| crystal | symmetry | system | theory | remark | calculated electronic band gap [eV] | experimental value |
|---|---|---|---|---|---|---|
| InGaB₂N₄ | P4̄2m | - | HSE06 | - | 3.06 | - |
| ZrTi3O8 | Immm | +2% biaxial strain in the (001) plane | PBEsol | - | 1.86 | - |
| Li2BiNbO6 | R-3 | - | SCAN | - | 1.50 | - |
| zinc silicate (Zn₂SiO₄) | I4̄2d | +0.75% biaxial strain parallel to (001) | HSE06@PBE | - | 4.65 | unstrained Zn2SiO4 (willemite, R-3): band gap 5.4 eV |
| WPtS4 | P2/m | at 6 GPa | TPSS | - | 0.00 | - |
| Ga4Se3S | P-6m2 | - | HSE06@PBE | - | 1.50 | - |
| SnGeN₂ | Ima2 | -1.5% biaxial strain parallel to (010) | PBE0@PBE | - | 1.82 | - |
| WMoN2 | Pmm2 | -3% biaxial strain in the (100) plane | r2SCAN | - | 0.00 | - |
| hafnium tetrachloride (HfCl₄) | P2/c | - | r2SCAN | - | 4.16 | - |
| Pb5Ge3O8 | Cm | at 1 GPa | HSE06@PBE | - | 1.86 | - |
| β-Si3N4 | P63/m | +2% uniaxial strain along [0001], other dimensions held | HSE06 | - | 5.36 | unstrained Si3N4 (amorphous): band gap 5.0 eV (approximate value) |
| AuAlCl₄ | C2/m | - | HSE06@PBE | - | 2.71 | - |
| TaMo₃S₅Se₃ | Pm | -1.5% [001] uniaxial strain | PBE+rVV10L | - | 0.00 | - |
| Si₂P₂O | Cmc2₁ | -1% biaxial strain parallel to (001) | PBE+D4 | doubtful: the k-points may have missed a band edge, or a crossing of bands | 1.11 | - |
| Y₂GaAl₃N₆ | P3m1 | - | HSE03 | - | 1.42 | - |
| In2AlP2As | P3m1 | +3% biaxial strain in the (0001) plane | PBE | - | 0.47 | - |
| Zn₂STe | P3m1 | - | TASK | - | 1.56 | ZnS0.5Te0.5 (alloy): band gap 2.36 eV |
| CdHgBr4 | - | sheet | HSE06@PBE | - | 3.42 | - |
| Zn₈S₅Se₃ | P3m1 | +1% [11̄00] uniaxial strain | HSE06@PBE | - | 2.46 | - |
| CPb₂O₆ | C2 | - | LDA | doubtful: the gap is so narrow that the bands may be crossed or inverted | 0.11 | - |
| AlBN₂ | P3m1 | -1% biaxial strain parallel to (0001) | GLLB-SC | - | 6.24 | - |
| molybdenum disulphide (MoS₂) | - | 2D sheet | HSE06 | - | 2.15 | - |
| L12 TiPt3 | Pm-3m | +1% biaxial strain in the (110) plane, other dimensions held | PBEsol | - | 0.00 | - |
| SrHg2CO | P3m1 | - | PBE | - | 0.00 | - |